{"compound": "FeGe4P4", "space_group": "P1", "method": "r2SCAN meta-GGA", "electron effective mass m* [m0]": 0.47}